Calculated properties

According to PBEsol, tetragonal (P42/nmc) ZrO2 co-doped with 6.25 at.% In and 6.25 at.% Nb (cation basis) (stress-free, Zr28In2Nb2O64 SQS supercell, one configuration) (remark: not checked against measurements) has a calculated energy gap (counting any defect levels) of 3.31 eV.
At the HSE06 on r2SCAN+rVV10 geometries level, P42/nmc tetragonal HfO2, Y on 6.25% of cation sites, compensating O vacancies on 1.56% of O sites (on a (001) polar-phase template at -3% epitaxial strain, in its own energetically favored orientation, one Hf30Y2O63 quasirandom configuration) (remark: not checked against measurements) shows a calculated energy gap (counting any defect levels) of 5.73 eV.
At the HSE06 on r2SCAN+rVV10 geometries level, the (31-40) 180° domain wall in wurtzite InN (kinked IDB*, kink spacing 3½ cells, migrating by kink motion, +4% biaxial strain perpendicular to the polar axis) (remark: not checked against measurements; small changes of the gap are unreliable) shows a calculated energy gap (of a single domain, on the supercell's k-mesh) of 0.49 eV, a calculated energy gap (with the walls, on the supercell's k-mesh) of 0.50 eV, a valence-band offset relative to a single domain of 0.00 eV and a conduction band minimum relative to that of a single domain of 0.01 eV.
According to r2SCAN+rVV10, Ca-doped polar orthorhombic (Pca2_1) Hf0.5Zr0.5O2 with Ca on 3.12% of cation sites, compensating vacancies on 1.56% and uncompensated vacancies on 3.12% of the O sites (stress-free, Zr16Hf15CaO61 SQS supercell, one configuration) (remark: not checked against measurements) has a calculated energy gap (counting any defect levels) of 1.25 eV.
According to r2SCAN+rVV10, (Be, Sn)-codoped w-GaN with Be on 12.5% and Sn on 12.5% of cation sites (stress-free, Ga36Be6Sn6N48 SQS supercell, one configuration) (remark: the same calculation in HSE06 missed its lab check) has a calculated energy gap (counting any defect levels) of 1.54 eV.
At the r2SCAN+rVV10 level, perovskite-phase SrTiO3 with Zr occupying 1 of the Ti sites in 4 formula units (fully strained epitaxial (111) film on SrRuO3, P1 phase) (remark: not checked against measurements; for one orientation of the dopants) shows a calculated energy gap of 2.52 eV.
According to LDA, the ZrSe2 (top)/GaSe (bottom) bilayer with antiparallel alignment and AbbA CbA stacking (site order bottom to top, uppercase = anion, coherently strained layers) (remark: not checked against measurements) has a calculated energy gap of 0.23 eV.
According to HSE06 on r2SCAN+rVV10 geometries, non-polar orthorhombic (Pbcn) HfO2 with Gd on 3.12% of the cation sites and Nb on 3.12% of the cation sites (stress-free, one quasi-random Hf30GdNbO64 cell) (remark: not checked against measurements; 4f levels left out) has a calculated energy gap (counting any defect levels) of 5.22 eV.
According to HSE06 on r2SCAN+rVV10 geometries, perovskite SrTiO3 with 1 Y for Ti and 1 F for O in 4 formula units (lowest arrangement found, stress-free, space group P1) (remark: not checked against measurements) has a calculated energy gap of 3.82 eV.
According to HSE06 on r2SCAN+rVV10 geometries, polar orthorhombic (Pca21) Hf0.5Zr0.5O2 with Ga on 12.5% of the cation sites and compensating vacancies on 3.12% of the O sites ((001) film at 0% biaxial strain, one quasi-random Hf14Zr14Ga4O62 cell) (remark: not checked against measurements) has a calculated energy gap (counting any defect levels) of 5.44 eV.
According to HSE06 on r2SCAN+rVV10 geometries, Be-doped rutile TiO2 with 1 Be replacing Ti and 1 O vacancy per 8 formula units (relaxed to zero stress, lowest-energy configuration sampled, SG P1) (remark: not checked against measurements) has a calculated energy gap of 3.96 eV.
According to r2SCAN+rVV10, an (110)-oriented 180° domain boundary in polar orthorhombic Hf0.5Zr0.5O2, space group Pca2_1 (with the tetragonal pattern kept and the polar layers shifted by half a cell, cations ordered in planes that alternate along a) (remark: not checked against measurements) has a calculated energy gap (of a single domain, on the supercell's k-mesh) of 4.62 eV, a calculated energy gap (with the walls, on the supercell's k-mesh) of 4.62 eV, a valence-band offset relative to a single domain of 0.04 eV and a conduction band minimum relative to that of a single domain of 0.04 eV.
At the HSE06 on r2SCAN+rVV10 geometries level, P42/nmc tetragonal HfO2, Sc on 6.25% of cation sites, compensating O vacancies on 1.56% of O sites (on a (001) polar-phase template at -1% epitaxial strain, in its own energetically favored orientation, one Hf30Sc2O63 quasirandom configuration) (remark: not checked against measurements) shows a calculated energy gap (counting any defect levels) of 5.77 eV.
According to HSE06 on r2SCAN+rVV10 geometries, rutile TiO2 with 1 La for Ti and 1 Ta for Ti in 16 formula units (lowest arrangement found, stress-free, space group P1) (remark: not checked against measurements; the rutile cell is partly reconstructed; the rutile cell can't hold a distortion that may lower it) has a calculated energy gap of 3.54 eV.
At the HSE06 on r2SCAN+rVV10 geometries level, HfO2 (Pca2₁) ((001) film, -3% epitaxial strain) (remark: not checked against measurements) shows a calculated energy gap of 6.06 eV.
At the HSE06 on r2SCAN+rVV10 geometries level, polar orthorhombic (Pca21) HfO2 with Al on 18.8% of the cation sites and compensating vacancies on 4.69% of the O sites (stress-free, one quasi-random Hf26Al6O61 cell, uniform polarization reversal with oxygen crossing the cation planes, through Pbcm) (remark: the polar phase is strongly distorted) shows a calculated energy gap (at the transition state) of 4.72 eV.
At the r2SCAN+rVV10 level, wurtzite AlN with Be on 25% of the cation sites and Si on 25% of the cation sites (stress-free, one quasi-random Al24Be12Si12N48 cell) (remark: the same calculation in HSE06 missed its lab check) shows a calculated energy gap (counting any defect levels) of 4.38 eV.
At the HSE06 level, P42/nmc tetragonal ZrO2, Pb on 3.12% of cation sites, compensating O vacancies on 1.56% of O sites (stress-free, Zr31PbO63 SQS supercell, one configuration) (remark: not checked against measurements; the tetragonal cell is distorted, and is tetragonal only on average) shows a calculated energy gap (counting any defect levels) of 4.49 eV.
According to r2SCAN, monoclinic (P21/c) Hf0.5Zr0.5O2 (clamped to the polar phase's (101) plane at -2% biaxial strain, in its own lowest orientation, one quasi-random Hf16Zr16O64 cell) (remark: not checked against measurements; the monoclinic phase is strongly distorted) has a calculated energy gap of 4.85 eV.
At the HSE06 on r2SCAN+rVV10 geometries level, tetragonal P42/nmc Hf0.5Zr0.5O2 with Ce substituting 6.25% of the cations (on a (001) polar-phase template at -2% epitaxial strain, in its own energetically favored orientation, one Hf15Zr15Ce2O64 quasirandom configuration) (remark: not checked against measurements) shows a calculated energy gap (counting any defect levels) of 4.32 eV.
At the LDA level, chromium-doped ZrO2, monoclinic P21/c polymorph, 6.25% cation-site substitution, 1.56% of O sites vacant as compensation (stress-free, Zr30Cr2O63 SQS supercell, one configuration) (remark: not checked against measurements) shows a calculated energy gap (counting any defect levels) of 0.99 eV.
At the HSE06 on r2SCAN+rVV10 geometries level, Ga-doped wurtzite Al0.75Sc0.25N with Ga on 16.7% of cation sites (Al28Sc12Ga8N48 SQS (one configuration), (0001) film strained biaxially by -1%, homogeneous +P to -P or reverse switching through the layered hexagonal structure) shows a calculated energy gap (at the transition state) of 3.06 eV.
At the HSE06 on r2SCAN+rVV10 geometries level, P42/nmc tetragonal Hf0.5Zr0.5O2, Be on 3.12% of cation sites, compensating O vacancies on 1.56% of O sites (on a (111) polar-phase template at -2% epitaxial strain, in its own energetically favored orientation, one Zr16Hf15BeO63 quasirandom configuration) (remark: not checked against measurements; the tetragonal cell is distorted, and is tetragonal only on average) shows a calculated energy gap (counting any defect levels) of 5.66 eV.
At the HSE06 on r2SCAN+rVV10 geometries level, polar orthorhombic (Pca21) ZrO2 with Ca on 3.12% of the cation sites and compensating vacancies on 1.56% of the O sites ((111) film at +1% biaxial strain, one quasi-random Zr31CaO63 cell, uniform polarization reversal with the polar and spacer layers swapping roles) shows a calculated energy gap (at the transition state) of 5.31 eV.